Calculated properties

[r2SCAN+rVV10] bare β-Si3N4(0001), Hf atom (bonded to 4 N, and to 3 N of the surface) of intact adsorbed Hf(NMe2)4, coverage 0.67 per nm² (remark: the surface is metastable, as it has a lower form; partly dissociated, with a bond stretched by over 18%): d_min(Hf–N) = 2.11 Å, longest Hf–N bond length = 2.48 Å, shortest Hf–N bond length to the surface = 2.33 Å, d_max(Hf–N) to the surface = 2.39 Å, vertical offset Δz from the highest non-H atom of the pre-adsorption surface = 1.1 Å